{"compound": "CH3CH2OH adsorbed on Pt(111)", "method": "rev-vdW-DF2", "change in zero-point energy upon adsorption [eV]": 0.02, "Bader net charge Q_ads [e]": 0.12, "ΔWF on adsorption, 1.29 nm² per adsorbate [eV]": -0.76, "highest harmonic wavenumber of the adsorbate [cm-1]": 3544}
{"compound": "H-terminated Si(100)-(2×1) (one H per dimer atom)", "system": "gain peak (mostly the N-C stretch of CH3 bonded to N) in the infrared difference spectrum (after less before, reacting groups only, field normal to the surface, 20 cm-1 line width) of the step Si-H* + Hf(NEtMe)4 → Si-NEtMe* + HfH(NEtMe)3, slab model with a cell area of 1.2 nm²", "method": "r2SCAN+rVV10", "remark": "the product may have lower forms", "harmonic frequency [cm-1]": 1017}
{"compound": "amorphous SiO2 surface carrying 4.1 × 10¹⁴ OH/cm²", "system": "band of the O-H stretch of hydrogen-bonded OH bonded to Si (one mode per cell) at the reacting site after the step O-H* + (O)2Hf(C5H5)(NMe2)* → (O)3Hf(C5H5)* + HNMe2 (earlier: HfCp(NMe2)3 binds at O-H and loses NMe2 as HNMe2, then the grafted group loses NMe2 as HNMe2 to another O-H), slab model with a cell area of 1.5 nm²", "method": "PBEsol", "remark": "one small patch, and a learned potential made the glass; the product may have lower forms", "bond length averaged over the stretching bonds [Å]": 0.984}
{"compound": "Al(C2H5)3(ads) on NiAl(100) with Al termination", "method": "r2SCAN+rVV10//rev-vdW-DF2", "remark": "the same calculation in rev-vdW-DF2 missed its lab check; some starts fell apart, so it may be short-lived", "adsorption energy (negative values indicate binding) [eV]": -1.70, "E_f [reference phases: Al(s), CH4(g), H2(g)] [eV]": 3.18}
{"compound": "rhombohedral LaAlO3", "space_group": "R-3c", "system": "interstitial Ta", "method": "DD-RSH-CAM", "remark": "a lower state may be missing; the guest may have taken a host atom's site; an unsure finite-size correction; this method missed its lab check on levels", "FWHM at room temperature of the luminescence from hole capture by a centre of charge +4 [eV]": 0.64}
{"compound": "wurtzite GaN", "space_group": "P63mc", "system": "In on Ga's site next to interstitial F, charge -1, Cs symmetry, local vibrational mode: the highest of 7 found about its light atoms, mostly of atoms other than the defect's F", "method": "r2SCAN", "remark": "further local modes may be missing", "mode kinetic energy fraction on N at 2.32 Å from the defect F atom (higher value of 2 such neighbors)": 0.57, "fraction of the mode's kinetic energy on one N atom 2.33 Å from the defect F atom": 0.25, "fraction of the mode's kinetic energy on an N atom 2.32 Å from the defect's F (smaller fraction of 2 such atoms)": 0.06, "mode kinetic energy fraction on the defect F": 0.03}
{"compound": "Ge dangling bond backed by two Si and one Ge near the interface of SiO2 on relaxed Si0.25Ge0.75(001)", "system": "0.9 Å into the Si0.25Ge0.75 from interface 1, total charge 0, reaction: Ge• + H2O → Ge-OH + H", "method": "HISS + transition-state theory with a kT/h prefactor", "remark": "one path at one site in one model; the released atom ends up bonded, not free; not checked against measurements", "log10(k_forward [s⁻¹]), ZPE included, at 125 °C": -0.5, "log10(k_forward [s⁻¹]), ZPE included, at 400 °C": 5.2}
{"compound": "Ni2Si", "space_group": "Pnma, #62", "system": "interstitial Cl (Cl_i) diffusion", "method": "RPBE on rescaled r2SCAN geometries", "remark": "not checked against measurements; the small cell strains the interstitial, raising its energy; the small cell strains the saddle, raising its energy; an unconverged hop may be higher", "Em along [010] (no ZPE) [eV]": 0.46, "activation energy for migration parallel to [010] including r2SCAN zero-point energy [eV]": 0.46}
{"compound": "unfunctionalized TiC(100)", "system": "ordered monolayer of the thiol C8H18S (R-SH → RS* + ½ H2, R = octyl), molecules packed at 5.36 per nm², 1 to a cell", "method": "r2SCAN+rVV10 on rev-vdW-DF2 geometries", "remark": "this kind of calculation missed its lab check; such changes were mostly too negative", "overlayer-induced change in work function ΔW [eV]": -2.21}
{"compound": "bilayer of H-WSTe (Te-W-S from the bottom) on H-WSTe (S-W-Te from the bottom) midway between AbA BcB and AbA CaC stacking", "system": "stacking sequence read from the bottom up, capital letters denote anions", "method": "LDA", "remark": "not checked against measurements", "energy measured from that of the AbA BcB registry [meV per unit cell]": 16.00, "interlayer separation measured between the facing planes of atoms [Å]": 3.669}
{"compound": "thermal ALD of MoSi2 on Si-terminated hexagonal MoSi2(10-11) from Mo(C6H6)2, then Si2Cl6, then H2", "system": "doses: 10 Pa for 2 s then 100 Pa for 10 s then 100 Pa for 10 s, with 5 s purges", "method": "a mean-field microkinetic model on optB88-vdW//rev-vdW-DF2 (worse than guessing on published processes)", "remark": "this model missed its lab check; the model has no sink for the precursor's carbon, so any that stays limits growth; some by-products' volatility is assumed; no growth of MoSi2, with solid C favoured; that may be false, as this functional puts deposition too far uphill; not yet steady", "net Mo loading per cycle at T = 300 °C [atoms/nm²]": 0.012, "net Si loading per cycle at T = 300 °C [atoms/nm²]": 0.026}
{"compound": "AlN", "system": "Ag dopant on an Al site (Ag_Al), charge +1, spin 3/2, about C3v symmetry, nucleus: Al with 4 N at 1.88 to 1.89 Å, 3.14 Å from the atom with the most spin, mean of 3 alike", "method": "DD-PBE0 on HSE06 geometries", "remark": "the isotropic part lacks core polarization", "²⁷Al Fermi contact coupling A_iso [MHz]": -4.40, "axial part b of the aluminum-27 hyperfine interaction (A∥ = A_iso + 2b) [MHz]": 0.39}
{"compound": "the reactant complex of the gas-phase abstraction Co(Me-amd)2 + OH → Co(CH3NC(CH3)NCH2)(Me-amd) + H2O", "system": "triplet; Me-amd: N,N'-dimethylacetamidinate", "method": "ωB97M-V//ωB97X-D3(BJ) (ωB97X-V for some structures)", "remark": "not checked against measurements", "enthalpy relative to the separated reactants at 298 K [kJ/mol]": -173.1}
{"compound": "GaAl3P4", "space_group": "P-43m, #215", "system": "Cr dopant on a Ga site (Cr_Ga), ordered alloy", "method": "r2SCAN with HSE06 band edges", "remark": "less sure for a partly filled d or f shell; a charge may not be stable; this method missed its lab check", "E(-1/-2) - E_VBM [eV]": 2.23, "E_CBM - E(-1/-2) [eV]": 0.08}
{"compound": "amorphous In-Ga-Zn-O (In:Ga:Zn = 3:2:1)", "system": "Ga atom (bonded to 4 O and 1 H; to 4 O without the defect; 1.73 Å from the defect) at an O vacancy holding one H (charge +1; as H on metal; the missing O was bonded to 1 In and 2 Ga; nearest metals Ga at 1.7 Å, Ga at 2.1 Å, In at 2.5 Å, Ga at 3.0 Å and Zn at 3.6 Å)", "method": "LAK on r2SCAN geometries", "remark": "such values missed their lab check; a learned potential made the glass", "⁷¹Ga quadrupolar coupling constant C_Q [MHz]": 17.2}
{"compound": "a-InZnO (In:Zn = 5:1)", "system": "In atom (neighbours O at 2.02, 2.08, 2.13, 2.14 and 2.27 Å; nearest metal Zn at 3.02 Å; 1.92 Å from the defect) at an O vacancy (charge +2; the missing O was bonded to 3 In; nearest metals In at 1.9 Å, In at 2.1 Å, In at 3.0 Å, In at 3.6 Å and In at 3.7 Å)", "method": "HSE06 on r2SCAN geometries", "remark": "such values missed their lab check, which had only other elements; a learned potential made the glass; includes a lasting rearrangement of the glass", "¹¹⁵In nuclear quadrupole coupling constant (C_Q) [MHz]": -211, "electric field gradient asymmetry parameter": 0.51}